First-principles data

monoclinic Cs2NaVO4 (010) surface (P2_1/m), 15.3 Å thick layer; HSE06; electron affinity 1.1 eV
monoclinic Ca2CdI6 (C2/m), 2D slab, 3L; TASK; electron affinity 3.2 eV
CsO3Br (R3m), (11-20) surface, 16.1 Å film; PBEsol+D3; electron affinity 1.7 eV
monoclinic Ba2Y2O5 (010) surface (C2/m), 6.4 Å thick layer; LDA; electron affinity 0.8 eV
orthorhombic gallium orthoarsenate (110) surface (C222_1), 5.0 Å thick layer; r2SCAN; electron affinity 4.5 eV
orthorhombic InB4Sb5 (100) surface (Imm2), 3.7 Å thick layer; PBEsol; electron affinity 4.1 eV
monoclinic Bi3AsS3 (010) surface (P2_1/m), 4.1 Å thick layer; r2SCAN+D3(BJ); electron affinity 4.1 eV
AlB2N3 (P63/mcm), sheet, 5 layers; LDA; electron affinity 2.5 eV
monoclinic YInI6 (C2), 2D slab, 2L; r2SCAN; electron affinity 4.6 eV
monoclinic Sn2BiSbTe5 (010) surface (Cm), 12.4 Å thick layer; r2SCAN; electron affinity 3.9 eV
orthorhombic astatine (Cmce), 2D slab, 2L; MGGAC; electron affinity 4.6 eV
monoclinic ordered Hf0.6Ti0.4S0.8Se1.2 (Cm), 2D slab, number of layers: 1; rVV10; electron affinity 5.5 eV
hexagonal CaAlAsO (11-20) surface (P6_3mc), 3.9 Å thick layer; r2SCAN; electron affinity 2.3 eV
monoclinic LiVTiSe4 (010) surface (Cm), 6.9 Å thick layer; r2SCAN; electron affinity 5.0 eV
PbBi2Po4 (R-3m), sheet, 2 layers; rVV10; electron affinity 4.7 eV
orthorhombic Hg3STe2 (100) surface (Cmc2_1), 20.0 Å thick layer; HSE06; electron affinity 4.7 eV
monoclinic Tl2HfSe3 (P2_1/m), 2D slab, 2L; r2SCAN; electron affinity 3.1 eV
monoclinic MgCd5Te6 (010) surface (Cm), 13.7 Å thick layer; PBEsol; electron affinity 4.0 eV
monoclinic ordered Ga0.25Al0.75P0.5Sb0.5 (010) surface (Cm), 10.3 Å thick layer; HISS; electron affinity 4.2 eV
Cs2TlCl5 (I4mm), (100) surface, 11.6 Å film; PBEsol; electron affinity 4.8 eV
InAlTe3 (P21/c), (010) surface, 12.2 Å film; PBEsol+D3(BJ); electron affinity 4.5 eV
tetragonal cadmium cyanamide (110) surface (I-42d), 13.8 Å thick layer; HSE06; electron affinity 3.3 eV
rhombohedral BaBiO3 (R-3), (11-20) surface, 9.3 Å film; r2SCAN; electron affinity 4.4 eV
monoclinic Y2OBr2 (C2/m), 2D slab, 2L; HISS+SOC (remark: doubtful: this k-mesh is coarse for a metal); electron affinity 4.0 eV